Computed values

Within r²SCAN, trigonal LaZrSbO₆ [P312] is found to have a heat of formation of -2.92 eV per atom. Within r²SCAN, rhombohedral Al₂CS [R3̄m] is found to have a heat of formation of -0.73 eV per atom.